| Formula | Symmetry | Theory | Volume [Å³/atom] |
|---|---|---|---|
| RuTeSe | P2/m | GGA-PBEsol | 20.3 |